DFT results

Formula  Symmetry  Functional  Formation energy [eV per atom]
triclinic HgTlF₆  P1̄, no. 2  rVV10  -1.47